Computed values

1. gaseous AlMe2(hmds), name: (bis(trimethylsilyl)amido)dimethylaluminium: r2SCAN-D4//ωB97X-D3(BJ) (remark: not checked against measurements; the ion is at best metastable) adiabatic electron affinity (AEA) 0.13 eV, vertical detachment energy (VDE) of the anion 1.23 eV
2. gaseous BCl(hmds), name: (bis(trimethylsilyl)amido)chloroboron: ωB97M-V//ωB97X-D3(BJ) (remark: not checked against measurements) EA_ad (rearranged anion structure) 2.25 eV
3. gaseous W(CO)4, name: tetracarbonyltungsten: ωB97M-V//ωB97X-D3(BJ) adiabatic electron affinity (AEA) 1.85 eV
4. gaseous S(NHMe)(NEtMe), name: (ethylmethylamido)(methylamido)sulfur: ωB97M-V//ωB97X-D3(BJ) (remark: not checked against measurements; the ion is at best metastable) adiabatic EA (anion relaxes to weakly associated fragments) -0.54 eV, E(neutral) − E(anion) at the optimised anion geometry (weakly bound fragments) 2.11 eV